r2SCAN+rVV10 predicts that CF2 adsorbed on bare TaC(100) (coverage 0.78 per nm², intact) (remark: at best metastable, as a reacted form is lower in r2SCAN+rVV10) has a shortest C_ads–Ta_surf bond distance of 2.14 Å and a largest C-F bond length change, adsorbed minus free molecule of 0.021 Å.